Crystal; System; Theory; Remark; Result
a-In–Ga–Zn–O with cation ratio In:Ga:Zn = 5:1:3; "Zn atom (bonded to 4 O; 2.18 Å from the defect) at an O vacancy (charge +2; the missing O was bonded to 3 In and 1 Zn; nearest metals Zn at 2.2 Å, In at 2.4 Å, In at 2.5 Å, In at 2.6 Å and In at 3.0 Å)"; LAK on r2SCAN geometries; "such values missed their lab check; a learned potential made the glass"; electric quadrupole interaction constant C_Q(⁶⁷Zn) 45.3 MHz
a-InZnO (In:Zn = 1:5); "Zn atom (bonded to 3 O; to 4 O without the defect; 1.78 Å from the defect) at an O vacancy (charge 0; the missing O was bonded to 4 Zn; nearest metals Zn at 1.6 Å, Zn at 1.8 Å, Zn at 1.8 Å, Zn at 2.2 Å and Zn at 2.7 Å)"; LAK on r2SCAN geometries; "such values missed their lab check; a learned potential made the glass; it may ionize in a larger cell"; electric quadrupole interaction constant C_Q(⁶⁷Zn) 12.9 MHz
a-GaZnO (Ga:Zn = 1:2); "Zn atom (neighbours O at 1.90, 1.96 and 2.05 Å; H at 1.68 Å; nearest metal Zn at 2.79 Å; 1.68 Å from the defect) at an O vacancy holding two H (charge +2; as one H on metal and a hydroxyl; the missing O was bonded to 4 Zn; nearest metals Zn at 1.8 Å, Zn at 1.9 Å, Zn at 2.1 Å, Zn at 2.4 Å and Zn at 3.4 Å)"; LAK on r2SCAN geometries; "such values missed their lab check; a learned potential made the glass; the sign means little, as η is near 1"; "electric quadrupole interaction constant C_Q(⁶⁷Zn) -16.9 MHz; EFG asymmetry parameter η 0.99"
a-GaZnO (Ga:Zn = 1:5); "Zn atom (bonded to 4 O; 3.88 Å from the defect) at interstitial H (charge -1; as H on metal; nearest metals Zn at 1.6 Å, Ga at 2.6 Å, Zn at 2.7 Å, Zn at 3.0 Å and Ga at 3.0 Å)"; r²SCAN; "such values missed their lab check; a learned potential made the glass; usually not the lowest form at this charge; includes a lasting rearrangement of the glass"; "electric quadrupole interaction constant C_Q(⁶⁷Zn) 27.7 MHz; EFG asymmetry parameter η 0.31"
a-GaZnO (Ga:Zn = 1:1); "Zn atom (bonded to 4 O; to 5 O without the defect; 3.78 Å from the defect) at interstitial H (charge -1; as H on metal; nearest metals Ga at 1.5 Å, Zn at 2.1 Å, Ga at 2.7 Å, Zn at 2.9 Å and Ga at 3.1 Å)"; LAK on r2SCAN geometries; "such values missed their lab check; a learned potential made the glass; usually not the lowest form at this charge"; electric quadrupole interaction constant C_Q(⁶⁷Zn) 41.9 MHz
a-InZnO (In:Zn = 1:2); Zn atom (bonded to 5 O at 2.01 to 2.26 Å), defect-free, quenched sample 7; LAK on r2SCAN geometries; "such values missed their lab check; a learned potential made the glass"; electric quadrupole interaction constant C_Q(⁶⁷Zn) 16.1 MHz
a-InZnO (In:Zn = 1:3); "Zn atom (bonded to 5 O; 3.39 Å from the defect) at an O vacancy holding one H (charge -1; as H on metal; the missing O was bonded to 1 In and 3 Zn; nearest metals Zn at 1.9 Å, Zn at 2.0 Å, Zn at 2.1 Å, In at 2.2 Å and Zn at 3.1 Å)"; HSE06 on r2SCAN geometries; "such values missed their lab check; a learned potential made the glass; it may ionize in a larger cell; metals trap two of the electrons, and in HSE06 such forms are almost never as stable as charge +1"; electric quadrupole interaction constant C_Q(⁶⁷Zn) 20.2 MHz
a-GaZnO (Ga:Zn = 2:1); "Zn atom (bonded to 4 O; 2.37 Å from the defect) at interstitial H (charge -1; as a hydroxyl; nearest metals Zn at 2.4 Å, Ga at 2.4 Å, Ga at 2.4 Å, Zn at 2.5 Å and Ga at 2.6 Å)"; HSE06 on r2SCAN geometries; "such values missed their lab check; a learned potential made the glass; metals trap two of the electrons; includes a lasting rearrangement of the glass"; electric quadrupole interaction constant C_Q(⁶⁷Zn) -35.3 MHz
a-InZnO (In:Zn = 1:1); Zn atom (bonded to 4 O at 1.89 to 2.05 Å), defect-free, quenched sample 5; r2SCAN with semicore states; "such values missed their lab check; a learned potential made the glass; the sign means little, as η is near 1"; electric quadrupole interaction constant C_Q(⁶⁷Zn) -22.1 MHz
a-In–Ga–Zn–O with cation ratio In:Ga:Zn = 2:1:3; "Zn atom (bonded to 4 O; to 5 O without the defect; 2.65 Å from the defect) at interstitial H (charge -1; as a hydroxyl; nearest metals Zn at 2.3 Å, In at 2.5 Å, Zn at 2.6 Å, In at 2.8 Å and In at 2.8 Å)"; r²SCAN; "such values missed their lab check; a learned potential made the glass; it may ionize in a larger cell; metals trap two of the electrons, and in HSE06 such forms are almost never as stable as charge +1"; "electric quadrupole interaction constant C_Q(⁶⁷Zn) 34.5 MHz; EFG asymmetry parameter η 0.55"
amorphous In-Ga-Zn oxide (In:Ga:Zn = 1:1:2); "Zn atom (bonded to 5 O; to 3 O without the defect; 3.83 Å from the defect) at an O vacancy (charge 0; the missing O was bonded to 2 In and 1 Ga; nearest metals Ga at 1.5 Å, In at 1.7 Å, In at 2.2 Å, Ga at 3.3 Å and Ga at 3.5 Å)"; HSE06 on r2SCAN geometries; "such values missed their lab check; a learned potential made the glass"; electric quadrupole interaction constant C_Q(⁶⁷Zn) 26.4 MHz
a-In–Ga–Zn–O with cation ratio In:Ga:Zn = 1:3:6; "Zn atom (bonded to 4 O; 3.47 Å from the defect) at an O vacancy holding one H (charge -1; as H on metal; the missing O was bonded to 2 Ga and 2 Zn; nearest metals Zn at 1.8 Å, Zn at 2.2 Å, Ga at 2.7 Å, Ga at 3.1 Å and Ga at 3.4 Å)"; HSE06 on r2SCAN geometries; "such values missed their lab check; a learned potential made the glass; it may ionize in a larger cell; metals trap two of the electrons, and in HSE06 such forms are almost never as stable as charge +1"; electric quadrupole interaction constant C_Q(⁶⁷Zn) -20.0 MHz